Computed values

AuK5P2 [R-3m, no. 166] / LDA / calculated VBM–CBM gap 0.80 eV
VTiGe [I4/mmm, no. 139], ε = +1% along [100], all other strain components zero / MACE-MPA-0 (machine-learned potential) (remark: without LO-TO splitting) / highest Γ-point phonon frequency 267 cm^-1
Mg4Zn3O7 [I4/mmm] / PBEsol / ΔHf -2.21 eV/atom
In2ZnSiO6 [R-3, no. 148] / SCAN+rVV10 / calculated direct band gap 2.362 eV
CoPS [Pmn21, no. 31], +1% strain applied along the [100] axis / PBEsol / mean atomic volume 13.1 Å³ per atom
VTaSiC3 [P3m1, no. 156] / HSE06 / lowest zone-center optical phonon frequency (negative if imaginary) 101.8 cm^-1
K2SiF2Cl4 [C2/m, no. 12] / r2SCAN / highest Gamma-point phonon wavenumber of the calculated cell 841.8 cm^-1
In2Ca2S5 [P-3m1, no. 164], biaxial ε∥ = +0.8%, (0001) plane / vdW-DF2 (remark: without LO-TO splitting) / highest Γ-point phonon frequency 365 cm^-1
FeSi2 [P4/mmm, no. 123], biaxial ε∥ = -1.6%, (001) plane / SG4 / mean density of states in a window of roughly ±0.2 eV centred on EF 0.373 states/eV per atom / avg. Fermi velocity vF 2.754 10⁵ m/s / strain energy Es 8.372 meV per atom / average in-plane stress (tensile positive) -7.053 GPa
Zn2Cd2SSe2Te [Cm] / r2SCAN / CBM effective mass 0.12 mₑ
Ga3Al2N5 [I-4m2] / PBEsol (remark: without LO-TO splitting) / highest Γ-point phonon frequency 776 cm^-1
BeNaAs [P-6m2, no. 187] / r2SCAN / calculated VBM–CBM gap 0.89 eV
Cs2GeP2 [Ibam, no. 72], biaxial ε∥ = -1.2%, (100) plane / HSE06 (remark: without LO-TO splitting) / highest Γ-point phonon frequency 370 cm^-1
CuAg3 [P63/mmc, no. 194], using the Pt3Cu cell parameters / r2SCAN / mean nearest-neighbour distance 2.686 Å / average Ag-site bond length (12 nearest neighbors) 2.738 Å
AuPt5 [P4/mmm, no. 123], biaxial ε∥ = +1.2%, (001) plane / r2SCAN / mean density of states in a window of roughly ±0.2 eV centred on EF 1.394 states/eV per atom / strain energy Es 2.171 meV per atom / average in-plane stress (tensile positive) 1.814 GPa
D022 InPd3, under 7.5 GPa / vdW-DF2 / lowest zone-center optical phonon frequency (negative if imaginary) 123.3 cm^-1